- TiPtS2Se2 [P-3m1], (11-20) in-plane biaxial strain of -0.75%: B3LYP calculated band gap 0.63 eV